Compound & System & Functional & Remark & Result \\
\hline
bond-breaking step IrH(CO)$_{4}$* → Ir(CO)$_{4}$* + hydrogen adatom on iridium (111) with a preadsorbed CO density of 5.8 nm⁻² & slab cell with a surface area of 1.03 nm² & r2SCAN+rVV10//rev-vdW-DF2 & the same calculation in rev-vdW-DF2 missed its lab check on clean surfaces' barriers; the layer rearranges into a higher form than its reference, and a lower one may exist; an adsorbed state may be short-lived; it may split as it lands; only an estimate, as no saddle converged & barrier height from the adsorbed reactant to the transition state 0.21 eV \\
Rh(100): cyclo[CH(CH$_{3}$)CH$_{2}$CH$_{2}$CH$_{2}$CH$_{2}$]* → cyclo[C(CH$_{3}$)CH$_{2}$CH$_{2}$CH$_{2}$CH$_{2}$]* + H* & - & rev-vdW-DF2 & this method missed its lab check & barrier height from the adsorbed reactant to the transition state 0.62 eV; transition-state energy referenced to the vapor-phase reactant -0.16 eV \\
the reaction SiBrI2* → SiI2* + Br* on Mo/Si-terminated tetragonal MoSi2(110) & - & optB88-vdW//rev-vdW-DF2 & the same calculation in rev-vdW-DF2 missed its lab check & barrier height from the adsorbed reactant to the transition state 0.29 eV \\
reaction Al(CH3)3* → Al(CH3)2* + CH3* on Al/Ni-terminated NiAl(110) precovered with 2.4 dmap per nm² & 1.64 nm² cell, dmap: 1-dimethylamino-2-propoxide & r2SCAN+rVV10//rev-vdW-DF2 & the same calculation in rev-vdW-DF2 missed its lab check on clean surfaces' barriers; the layer has a lower arrangement that the search missed; the saddle has no imaginary mode on a rigid slab & barrier height from the adsorbed reactant to the transition state 0.08 eV \\
the reaction SiH2I2* → SiH2I* + I* on Si-terminated CoSi2(111) precovered with 3.4 acac per nm² & 1.49 nm² cell, acac: acetylacetonate & r2SCAN+rVV10//rev-vdW-DF2 & the same calculation in rev-vdW-DF2 missed its lab check on clean surfaces' barriers; the surface itself rearranges; the layer rearranges into a lower form than its reference; the layer has a lower arrangement that the search missed; counts from the reactant's rearranged layer; the top may be too high, as its layer is in a higher form than the reactant's; the barrier may be too low, as DFT didn't follow the whole path; a lower path may have been missed & barrier height from the adsorbed reactant to the transition state 1.27 eV \\
the reaction HCOOH* → HCO* + OH* on Mo(110) precovered with 7.1 CO per nm² & 1.12 nm² cell & rev-vdW-DF2 & this method missed its lab check on clean surfaces' barriers & barrier height from the adsorbed reactant to the transition state 0.44 eV; transition-state energy relative to that on the clean surface, both referenced to the gas phase 0.46 eV \\
reaction AlH(Me-amd)* → Al(Me-amd)* + H* on Cu(111) & Me-amd: N,N'-dimethylacetamidinate & RPBE//rev-vdW-DF2 & - & barrier height from the adsorbed reactant to the transition state 0.01 eV \\
reaction Ru(EtCp)2* → Ru(EtCp)* + (EtCp)* on Al-terminated RuAl(100) precovered with 6.2 CH3 per nm² & slab cell with a surface area of 1.61 nm² & RPBE//rev-vdW-DF2 & only an estimate, as no saddle converged; the reactant is unbound in this method, so this means little & barrier height from the adsorbed reactant to the transition state 3.02 eV \\
(CH$_{3}$)$_{3}$CNH$_{2}$* → CH$_{3}$C(CH$_{2}$)(CH$_{3}$)NH$_{2}$* + H* on Ru(0001) at a TMM precoverage of 2.9 nm⁻² & 1.02 nm² cell, tmm: trimethylenemethane & r2SCAN+rVV10//rev-vdW-DF2 & the same calculation in rev-vdW-DF2 missed its lab check on clean surfaces' barriers & barrier height from the adsorbed reactant to the transition state 0.67 eV; transition-state energy referenced to the vapor-phase reactant 0.22 eV \\
reaction Al(CH3)2Cl* → Al(CH3)2* + Cl* on Al-terminated θ-CuAl2(001) precovered with 2.2 Me-amd per nm² & 1.83 nm² cell, Me-amd: N,N'-dimethylacetamidinate & RPBE//rev-vdW-DF2 & the layer rearranges into a lower form than its reference; the layer has a lower arrangement that the search missed; counts from the reactant's rearranged layer; the top may be too high, as its layer is in a higher form than the reactant's & barrier height from the adsorbed reactant to the transition state 0.44 eV \\
reaction Hf(cyclo[C(CH2)CHCHCHCH])(MeCp)* → Hf(MeCp)* + cyclo[C(CH2)CHCHCHCH]* on Si-terminated HfSi(210) (axes b < c < a) & - & r2SCAN+rVV10//rev-vdW-DF2 & the same calculation in rev-vdW-DF2 missed its lab check; an adsorbate's ring lies on the surface, and has nearly left its metal & barrier height from the adsorbed reactant to the transition state 0.97 eV \\
the reaction Hf(CH3O)(MeCp)2(CH3)(NH2)* → Hf(CH3O)(MeCp)2(CH3)* + NH2* on Hf/N-terminated HfN(100) & - & optB88-vdW//rev-vdW-DF2 & the same calculation in rev-vdW-DF2 missed its lab check & barrier height from the adsorbed reactant to the transition state 1.09 eV \\
the reaction SiCl2CH3* → SiClCH3* + Cl* on Si/Ti-terminated C54-TiSi2(131) (axes a < b < c) & - & optB88-vdW//rev-vdW-DF2 & the same calculation in rev-vdW-DF2 missed its lab check & barrier height from the adsorbed reactant to the transition state 0.04 eV \\
the reaction CH3CHNCH3* → CH3CNCH3* + H* on Al-terminated Ni2Al3(10-11) & - & r2SCAN+rVV10//rev-vdW-DF2 & the same calculation in rev-vdW-DF2 missed its lab check & barrier height from the adsorbed reactant to the transition state 0.58 eV; transition-state energy referenced to the vapor-phase reactant -1.84 eV \\